LAK with a full core hole on r2SCAN geometries gives an O atom (neighbours Ga at 1.84 Å (which has 4 O), In at 2.13 Å (5 O), In at 2.15 Å (5 O); 2.36 Å from the defect) at an O vacancy (charge 0; the missing O was bonded to 1 In, 1 Ga and 2 Zn; nearest metals Zn at 1.6 Å, Zn at 1.6 Å, In at 2.0 Å, Ga at 2.3 Å and Zn at 3.3 Å) in amorphous InGaZnO_x (In/Ga/Zn molar ratio 2/1/3) (spectrum broadened by 1 eV, photon energies calibrated using the experimental ZnO peak) (remark: not checked against measurements; a learned potential made the glass) a peak cross-section of the O K-edge absorption (the only peak) of 0.94 Mb.

DFT (PBEsol) predicts that Ru diffusion along the Σ5 (001) twist grain boundary in fcc Ir (remark: the same calculation in r2SCAN missed its lab check) has an activation energy including any defect formation (along [310]) of 2.98 eV and an activation energy including any defect formation (along [-130]) of 3.00 eV.

PBEsol ΔSCF on r2SCAN+rVV10 geometries gives a surface Ta atom (bonded to 10 Ta, and to N of the adsorbate; level with the adsorbate-free surface's top heavy atom; one of 2 alike) beside reacted NO (split into N (on Ta) and O (on Ta)) on bare Ta(110) (coverage 0.81 per nm²) (remark: other products may be lower) a core-level Ta 4f7/2 binding energy (from the Fermi level, calibrated to one measured line) of 22.22 eV and a core-level Ta 4f7/2 binding-energy shift (relative to the substrate's own line) of 0.65 eV.

rev-vdW-DF2 predicts that Ti(CH3)Cl3* → Ti(CH2)Cl3* + H* on the Si/Ti-terminated C54-TiSi2(131) surface (lattice parameters a < b < c) (remark: this method puts whole depositions too far uphill) has a reaction energy (each species adsorbed separately) of -0.29 eV.

PBEsol on HSE06 geometries gives the Y_{Al}-N_{i} complex in wurtzite aluminium nitride (charge 0, spin 1/2, about Cs symmetry, nucleus: Al with 4 N at 1.90 to 1.92 Å, 2.96 Å from the atom with the most spin) a quadrupole coupling eQVzz/h of ²⁷Al of 2.08 MHz and a net spin on the atom (in its Voronoi cell) of -0.001 electrons.

DFT (r2SCAN) gives an extra Co atom in amorphous As2Se3 (charge -1, mean over cells' lowest sites) (remark: a learned potential made the glass; the guest binds to a flaw of the glass in some cells) a Bader charge of Co of 0.60 e and a net spin moment of 2 μB.

r2SCAN+rVV10 gives a shorted capacitor of tetragonal (P4mm) PbTiO3 (001) between Pt(001) electrodes (17 cation planes thick, ending in TiO2, fcc Pt strained to fit the film, abrupt single-domain model, with Al in place of all the outermost cations at its top interface, polarized toward the top interface, planes counted from the interface that the polarization points away from) (remark: not checked against measurements) an out-of-plane polar cation-anion offset in cation plane 1 of 0.24 Å, an out-of-plane polar cation-anion offset in cation plane 2 of 0.36 Å, an out-of-plane polar cation-anion offset in cation plane 3 of 0.29 Å, an out-of-plane polar cation-anion offset in cation plane 4 of 0.38 Å, an out-of-plane polar cation-anion offset in cation plane 5 of 0.29 Å and an out-of-plane polar cation-anion offset in cation plane 6 of 0.38 Å.

rev-vdW-DF2//r2SCAN+rVV10 gives the removal of one surface atom as MoBr5(g) on initially bare Mo(211), after adsorbing 12.4 Br per nm² (0.97 nm² cell) (remark: not checked against measurements; a rebuilt layer, which a real surface needn't reach; an upper bound; r2SCAN+rVV10's magnetism here may be an artefact) a removal energy (at the easiest site found, with any ligands taken from the surface) of 0.90 eV.

DD-r2SCAN gives the C_{Si}-V_{O} complex in quartz (silicon(IV) oxide) (P3221) (M_tot = 1 μ_B at q = +1, M_tot = 0 μ_B at q = 0, metastable state at q = 0) (remark: one charge is never the lowest (negative U)) a mass-weighted displacement ΔQ between the charge states (+1/0) of 11.25 amu^½ Å and a largest displacement of an atom between the charge states (+1/0) of 1.15 Å.

HISS gives an N vacancy with added F near the Si2N2O/Si(001) interface (at a depth of 0.2 Å in the Si from interface 1) (remark: one site in one model; not checked against measurements) a binding energy (positive if bound) relative to a free F atom (charge 0 before and after) of 5.29 eV, a binding energy (positive if bound) relative to a free F atom (charge -1 before and after) of 4.17 eV and a binding energy (positive if bound) relative to a free F atom (Fermi level at the CBM of Si) of 4.96 eV.

rev-vdW-DF2 gives an ordered monolayer of the phosphonic acid C8H19O3P (R-PO(OH)2 → RPO3H* + H*, R = octyl, H* on a surface anion) on clean rutile GeO2 (110) surface (2.8 molecules/nm², 1 per cell) (remark: sensitive to the slab's thickness) a number of gauche bonds in the tails of 0 per cell, a mean number of bonds to the surface of 2 per molecule and a mean bond length from the molecule's O to the surface's Ge of 1.98 Å.

DFT (r2SCAN) predicts that an O atom (bonded to 3 In and 1 Zn; 2.81 Å from the defect) at an O vacancy (charge +2; the missing O was bonded to 2 In and 2 Zn; nearest metals Zn at 2.3 Å, In at 2.3 Å, In at 2.4 Å, Zn at 2.9 Å and Zn at 3.2 Å) in amorphous In-Ga-Zn oxide (In:Ga:Zn = 1:1:2) (remark: such values missed their lab check; a learned potential made the glass; includes a lasting rearrangement of the glass) has a quadrupole coupling C_Q of ¹⁷O of 1.91 MHz and a field-gradient asymmetry η of 0.63.

r2SCAN+rVV10 predicts that a single tungsten adatom on the (100) surface of copper with quarter-monolayer oxygen coverage (remark: a lower site may have been missed; the adatom is metastable, as it's lower once it enters or rearranges the surface; the added element's arrangement is assumed) has a distance to the nearest Cu atom (at its lowest site) of 2.55 Å, a height above the clean surface's outermost atom (at its lowest site) of 1.04 Å, a Bader charge (at its lowest site) of 0.33 e and a magnitude of its Hirshfeld spin moment (at its lowest site) of 3.85 μB.

HSE06 on r2SCAN geometries predicts that vacancy-mediated migration of silver in hexagonal Ta2AlC (P63/mmc) (occupying the Al lattice site, associated with a missing Al atom) (remark: not checked against measurements; a hybrid on so coarse a k-mesh is unreliable in a metal; activation energies built on it missed their lab check) has a migration barrier (within the (001) plane) of 0.70 eV.

HSE06 ΔSCF on r2SCAN geometries gives the F_{O}-Si_{Zr} complex in m-zirconium oxide (charge -1, on the O site with 4 Zr at 2.15 to 2.27 Å, atom: Si with 3 O at 1.74 to 1.79 Å, part of the defect) (remark: such values missed their lab check; the frozen core may make Si's shifts 10 to 20% too large) a core-level Si 2p binding-energy shift (relative to Si on Zr's site at charge 0) of -3.15 eV.

DFT (r2SCAN) gives orthorhombic disilicon dinitride oxide (Si2N2O) (Cmc21) (sinoite-type structure with c < b < a, uniaxial tensile loading along [010], all other stress components relaxed to zero) a lowest phonon frequency (over a small supercell's wavevectors without the translations, negative if imaginary, at 27.5% tensile strain) of 5.43 THz.

hybrid DFT (HSE06) gives the Ti_{Hf}-Zr_{Hf} complex in o-hafnium dioxide (Pca21) (q = -1, S = 1/2, approximately C1 symmetry) (remark: the electron may be partly the host's own) a net spin on all the Hf atoms of 0.01 electrons, a net spin on all the O atoms of 0.07 electrons, a net spin on all the Ti atoms of 0.91 electrons and a net spin on all the Zr atoms of 0.00 electrons.

rev-vdW-DF2 gives the reaction CH3N(CH2)CH2* → CH2N(CH2)CH2* + H* on Pt(111) a C-H distance in the transition state (breaking bond) of 1.52 Å, a magnitude of the transition state's imaginary frequency (rigid slab) of 954 cm-1, a net Bader charge on the adsorbate in the transition state of 0.28 e and a zero-point correction to the forward barrier of -0.16 eV.

ωB97M-V//ωB97X-D3(BJ) gives the gas-phase conversion of MoO2(NH2)Cl to MoO2(NH2)2 via protonolysis by NH3 with release of HCl (remark: this method missed its lab check on activation energies; the saddle lies below the separated products) an activation enthalpy at 298 K (from separated reactants, singlet path) of 53.9 kJ/mol.

hybrid DFT (HSE06) gives the Al_{Si}-B_{C} complex in 4H-carborundum (lowest-energy structure taken separately for each charge) (remark: not checked against measurements) a relaxation volume (charge 0) of 8.2 Å³, a slope of the formation energy with tensile biaxial strain in the (001) plane (charge 0) of -166 meV/%, a slope of the formation energy with tensile strain under uniaxial stress along [100] (charge 0, minimum over orientations) of -140 meV/% and a slope of the formation energy with tensile strain under uniaxial stress along [100] (charge 0, maximum over orientations) of -28 meV/%.

rev-vdW-DF2 predicts that TaCl5 on Al-terminated Al3Ta(110) with 7.2 preadsorbed CH3 per nm² (in-plane cell area 1.4 nm²) (remark: an adsorbed state may be short-lived; the layer has a lower arrangement that the search missed) has a longest Ta-Cl bond length within the adsorbate of 2.34 Å.

ωB97M-V/C-PCM//B3LYP-D4 predicts that the aqueous cleavage of the Si-N bond of Si(SiH3)2(NH2)-NHSiH3 (a cluster model of silicon-rich nitride) by H3PO4 (3 further explicit waters, etchant at 1 mol/L, associative path) (remark: this method missed its lab check; rough, as its top isn't a saddle; ωB97M-V's Si-N barriers are far below those from measured etch rates) has a Gibbs energy barrier at 25 °C (largest rise from the reactants or any minimum reached first) of 27.7 kJ/mol and a log10 of the Eyring rate per bond in s⁻¹ (25 °C, 1 mol/L of etchant) of 7.9.

DFT (r2SCAN) predicts that a Ta_{i} center in sapphire (aluminium oxide) (M_tot = 2 μ_B at q = -1, M_tot = 1 μ_B at q = -2, metastable state at q = -1) (remark: one charge is never the lowest (negative U)) has a mass-weighted displacement ΔQ between the charge states (-1/-2) of 1.89 amu^½ Å and a largest displacement of an atom between the charge states (-1/-2) of 0.15 Å.

r2SCAN+rVV10 predicts that a shorted capacitor of tetragonal (P4mm) PbZr0.5Ti0.5O3 (001) between Ru(0001) electrodes (11 cation planes thick, ending in (Zr,Ti)O2, ordered alloy, hcp Ru strained to fit the film, abrupt single-domain model, at the interface that the polarization points toward) (remark: not checked against measurements) has an areal density of contacts from the film's O to the electrode's Ru of 5.2 per nm², a shortest length of contacts from the film's O to the electrode's Ru of 2.21 Å, a mean length of contacts from the film's O to the electrode's Ru of 2.26 Å, an areal density of contacts from the film's Ti to the electrode's Ru of 12.6 per nm², a shortest length of contacts from the film's Ti to the electrode's Ru of 2.43 Å and a mean length of contacts from the film's Ti to the electrode's Ru of 3.04 Å.

DFT-LDA gives the polar Pca2₁ phase of HfO2 with 6.25 cat.% Na and compensating vacancies on 4.69% of O sites (mechanically free, single Hf30Na2O61 SQS, monodomain, long axis as 1, polarization as 3, sign of P taken from the fluorite reference) (remark: not checked against measurements; the polar phase is strongly distorted; functionals disagree widely) a piezoelectric constant e33 of 0.74 C/m².

RPBE//rev-vdW-DF2 gives AlH(dmap) adsorbed on Al/Cu-terminated η2-CuAl(001) (axes b < c < a) (dmap: 1-dimethylamino-2-propoxide) (remark: the same calculation in rev-vdW-DF2 missed its lab check) a formation energy (against Al(s), CH4(g), H2O(g), NH3(g) and H2(g)) of 4.02 eV.

DFT (r2SCAN) predicts that Li on Y's site in YAl3N4 (Cm) (an ordered alloy) has a Bader charge of the Li atom (defect charge +2) of 0.86 e, a Bader charge of the Li atom (defect charge +1) of 0.86 e, a Bader charge of the Li atom (defect charge 0) of 0.85 e, a Bader charge of the Li atom (defect charge -1) of 0.87 e and a Bader charge of the Li atom (defect charge -2) of 0.87 e.

PBE0-D3(BJ)//ωB97X-D3(BJ) gives the gas-phase dissociative electron attachment e⁻ + AsMe2(OiPr) → AsMe(OiPr)⁻ + CH3 (remark: not checked against measurements) a thermochemical threshold energy at 0 K of 1.94 eV.

rev-vdW-DF2//r2SCAN+rVV10 predicts that the etch step (*N)SiF3 + HF(g) → *NH + SiF4(g) (HF breaking the last Si-N back bond, with a neighbouring group of the surface as the proton's relay; once the site has reacted with 2 HF) on β-Si3N4(0001) slab capped with 6.0 OH/nm² and 6.0 NH/nm² (simulation cell of 1.50 nm²) (remark: not checked against measurements; the surface is metastable, as it has a lower form) has an adsorption energy before reaction (negative if bound) of -0.61 eV, a reaction energy (from the separated reactants to the separated products) of -0.51 eV, a reaction energy (from the separated reactants to the separated products, at the best site found) of -0.70 eV and a reaction energy (from the separated reactants to the adsorbed products, before desorption) of -0.84 eV.

hybrid DFT (HSE06) predicts that ruthenium diffusing interstitially in cubic diamond (carbon) (path: the lowest for long-range travel, charge 0) (remark: a change of spin could lower the barrier; a rival form or path lies close; the same calculation in r2SCAN missed its lab check) has a migration volume (positive if pressure raises the barrier) of 0.8 Å³, a slope of the migration barrier with tensile biaxial strain in the (001) plane (minimum over orientations) of -351 meV/%, a slope of the migration barrier with tensile biaxial strain in the (001) plane (maximum over orientations) of 191 meV/%, a slope of the migration barrier with tensile strain under uniaxial stress along [110] (minimum over orientations) of -204 meV/% and a slope of the migration barrier with tensile strain under uniaxial stress along [110] (maximum over orientations) of 176 meV/%.

hybrid DFT (HSE06) gives a C_{O} center in A-lanthanum(III) oxide (M_tot = 1 μ_B at q = +1, M_tot = 2 μ_B at q = 0, metastable state at q = 0) (remark: one charge is never the lowest (negative U)) a mass-weighted displacement ΔQ between the charge states (+1/0) of 4.41 amu^½ Å and a largest displacement of an atom between the charge states (+1/0) of 0.33 Å.

DD-RSH-CAM gives a Gd_{Cd} center in wurtzite cadmium(II) sulfide a distance from the Gd atom to its nearest neighbour, S (charge +1) of 2.64 Å and a displacement of the Gd atom from the lattice site (charge +1) of 0.08 Å.